Computed values

Task: estimate the GGA-PBEsol result for a neutral Rh vacancy (site 3 of 3) in W3Rh5 (space group Amm2) (32-atom cell, W-rich).
Answer: formation energy 3.1 eV

Q: What does GGA-PBEsol give for a neutral In monovacancy (V_In) (site 1 of 2) in In2AlP3 (space group P21, No. 4) (24-atom host supercell, chemical potentials taken from the elemental phases)?
A: The formation energy is 4.1 eV.